crystal	symmetry	case	method	remark	Fermi contact hyperfine constant of ⁷⁵As [MHz]	⁷⁵As anisotropic hyperfine constant b (A∥ = a + 2b) [MHz]
gallium arsenide	-	Ga vacancy neighboring substitutional B on the Ga site, charge 0, spin 3/2, about Cs symmetry, nucleus: As with 4 Ga at 2.45 to 2.47 Å, 8.35 Å from the atom with the most spin	HSE06	the ground state is unsure; the isotropic part lacks core polarization; in a test radical the isotropic part was over 25% off the all-electron value	9.96	5.16
rutile GeO2	P42/mnm	As on Ge's site next to Si on Ge's site, charge 0, spin 1/2, about C2v symmetry, nucleus: As with 6 O at 1.94 to 1.95 Å, part of the defect and with the most spin	r²SCAN on HSE06 geometries	this charge is never the stable one; the isotropic part lacks core polarization; in a test radical the isotropic part was over 25% off the all-electron value	7365	-4.03
alpha-quartz SiO2	P3221	As on Si's site next to Sn on Si's site, charge 0, spin 1/2, about C1 symmetry, nucleus: As with 4 O at 1.74 to 1.83 Å, part of the defect and with the most spin	DD-PBE0 on HSE06 geometries	this charge is never the stable one; the isotropic part lacks core polarization	4292	110
indium phosphide	-	substitutional As on the In site, charge +1, spin 1/2, about Td symmetry, nucleus: As with 4 P at 2.45 to 2.47 Å, part of the defect, 2.45 Å from the atom with the most spin	PBEsol on HSE06 geometries	the isotropic part lacks core polarization; in a test radical the isotropic part was over 25% off the all-electron value	2636	0.00